DFT results

- bare AlN(10-10), C atom (in C2H6N; bonded to 3 H and N; C-N 1.42 Å) of the adsorbed product of the step Ti(NMe2)4 → Ti(NMe2)3* + NMe2*, coverage 1.08 per nm²: r2SCAN ΔSCF on r2SCAN+rVV10 geometries (remark: its lab check passed, but had no case like this; the product may have lower forms) core-level C 1s binding energy (from the vacuum level of the adsorbate-free surface, calibrated to one measured line) 290.58 eV
- a-HfO2 (6.7 F/nm²), C atom (bonded to 3 H and C; C-C 1.53 Å) of intact adsorbed Ru(EtCp)2, coverage = 0.84/nm2: r2SCAN ΔSCF on r2SCAN+rVV10 geometries (remark: its lab check passed, but had no case like this; one small patch, and a learned potential made the glass; the surface is metastable, as it has a lower form) core-level C 1s binding energy (from the vacuum level of the adsorbate-free surface, calibrated to one measured line) 290.30 eV
- bare W(110), C atom (bonded to H, 2 C and Zr, and to W of the surface; one of 2 alike) of intact adsorbed ZrCp(NMe2)3, coverage 0.88 per nm²: RPBE ΔSCF on r2SCAN+rVV10 geometries (remark: its lab check passed, but had no case like this; partly dissociated, with a bond stretched by over 18%) core-level C 1s binding energy (from the Fermi level, calibrated to one measured line) 284.20 eV
- α-cristobalite SiO2(101) with 4.9 single silanols per nm², C atom (in a molecule with no bond to the surface; bonded to 3 C and Ir) of intact adsorbed (1,3-cyclohexadiene)(methylcyclopentadienyl)iridium, coverage 0.61 per nm²: r2SCAN ΔSCF on r2SCAN+rVV10 geometries (remark: its lab check passed, but had no case like this) core-level C 1s binding energy (from the vacuum level of the adsorbate-free surface, calibrated to one measured line) 290.33 eV